Calculated properties

bismuthyl iodate (BiO(IO3)) (Pca21), point defect V_O, Wyckoff position 4a (0.12, 0.22, 0.39) by hybrid DFT (HSE06) (remark: further charges may be stable) => charge-state transition level (0/2+) referenced to the VBM 1.56 eV, charge-state transition level (0/2+) under the CBM 1.99 eV
(110) Cr5B3 surface (I4/mcm), terminated by 2 Cr, with Cr2B2 beneath and, on the other side, B-terminated, with Cr4B2 beneath by DFT (r2SCAN) => γ_avg 3.88 J/m2, average isotropic surface stress (positive = tensile) 3.2 N/m
sphalerite zinc telluride, point defect Te_i by r2SCAN+rVV10 with HSE06 band edges => full width at half maximum of the emission band at 300 K for electron capture at charge +1 0.21 eV
diamond-cubic elemental silicon, vacancy-assisted diffusion of substitutional indium on silicon sites, neutral charge state, unpaired electrons: 1 by DFT (r2SCAN) (remark: this method missed its lab check) => energy barrier for migration in three dimensions 2.35 eV